Simulation summary

compound & method & remark & E$_{c}$ − E$_{F}$ at the interface [eV] & E$_{F}$ − E$_{v}$ at the interface [eV] \\
\hline
P-3m1 TiTe2(0001) on Fm-3m KH(110) & r²SCAN+rVV10 with HSE06 band edges & this method failed a lab check: a barrier's change between two metals on one substrate & 3.75 & 0.757 \\